First-principles data

Formula; Space group; Case; Method; Result
Fe7Al2; P-3m1; at 6 GPa; r²SCAN+rVV10; "D(E) averaged from about 0.2 eV below to about 0.2 eV above EF 0.488 states/eV per atom; spin polarization ratio near the Fermi energy -35.00 %; maximum atom-resolved spin moment 2.585 Bohr magnetons"
PtSnTe3S; P3m1, No. 156; -; v2-sregTM; D(E) averaged from about 0.2 eV below to about 0.2 eV above EF 0.473 states/eV per atom